At the DFT (r2SCAN) level, LaTiMnB2 [F222] (remark: doubtful: it includes the strain energy of another functional's geometry) shows a ΔH$_{mix}$ relative to LaMn$_{2}$B$_{2}$ (I4/mmm) and LaTi$_{2}$B$_{2}$ (I4/mmm) of 52.80 meV/atom.